| compound | space group | system | functional | remark | result |
|---|---|---|---|---|---|
| Cu₃PtMg₂ (01-15) surface | R-3m | - | DFT-r2SCAN | - | WF 4.23 eV |
| MgCu₂SiSe₄ (1 2 1) surface | I-4 | - | r²SCAN+rVV10 | may be polar | surface formation energy 0.67 J/m^2 |
| Ni₃Ba₂N₂ | Aea2 | - | DFT-r2SCAN | - | B0 80 GPa |
| Au₅MnY₃ | R-3 | - | DFT-r2SCAN | - | modulus of rigidity 28 GPa; Young's modulus 78 GPa |
| NiPbNa₂O₄ | P2/m | - | DFT-r2SCAN | - | modulus of rigidity 63 GPa; Young's modulus 158 GPa |
| NaTaSiO5 | C2/c | - | DFT-HSE06 | - | theoretical energy band gap 5.49 eV |
| calcium tetraboride (1 0 0) surface | P4/mbm | - | DFT (LDA) | - | surface formation energy 2.39 J/m^2 |
| PmS₂ | P2₁/c | - | DFT-r2SCAN | - | V/N 21.7 Å³/atom |
| wurtzite-derived MoZn₃N₄ | - | - | DFT-HSE06 | - | theoretical energy band gap 3.40 eV |
| AgHg12Cd11O24 | C2/m | (11-2) surface | DFT-r2SCAN | - | surface formation energy 0.76 J/m^2 |
| Ga₇Te₁₀ | R32 | - | G0W0 with spin-orbit coupling | - | theoretical energy band gap 1.73 eV |
| Co₆FeSi₃ | P2₁/m | - | DFT-r2SCAN | - | ρ_calc 7.67 g/cc; formation energy with respect to competing phases 75 meV per atom; cohesive energy (E_coh) 4.99 eV/atom; DOS at the Fermi level 0.22 per eV per atom |